First-principles data

Pd-Au compound PdAu [P-3m1, No. 164], periodic 3/3 multilayer | PBEsol | density of states within about 0.4 eV of the Fermi level 0.802 states/eV per atom